First-principles data

At the r2SCAN level, the (100) surface of TmNiBi (F-43m) (ending in TmBi over Ni, from the bulk band edges) (remark: 4f levels left out) shows an EA of 3.1 eV.
At the r2SCAN level, a Mg4P6ON12(211) slab (I-43m) (top layer half a layer of N, then 2 P, from the bulk band edges) shows an EA of 2.8 eV.
At the r2SCAN level, a β-BaB4O7(100) slab (top layer 2 O, then 2 B, from the bulk band edges) shows an EA of -0.7 eV.
According to r2SCAN, a ternary skutterudite Rh2Ge3Se3(11-20) slab (R-3) (top layer Ge2Se2, then Rh4Ge2Se2, from the bulk band edges) has an EA of 4.2 eV.
At the HSE06 level, a C12H12Dy2N2O16(100) slab (P-1) (top layer H (out of CH), then H (out of HN), H, half a layer of O, N (out of HN), C, C, CHO (out of CH2O) and 2 O, from the bulk band edges) (remark: 4f levels left out) shows an EA of 1.7 eV.
At the HSE06 level, a MgGa2GeN4(110) slab (I-42m) (top layer MgGeN2, then N, from the bulk band edges) shows an EA of 2.6 eV.
According to HSE06, the (001) surface of K2Mn3S4 (P2/c) (ending in half a plane of KMn over S, from the bulk band edges) has an EA of 1.0 eV.
At the HSE06 level, an AgMg2GaTe4(110) slab (I-42m) (top layer Te, then 2 Mg, from the bulk band edges) shows an EA of 3.8 eV.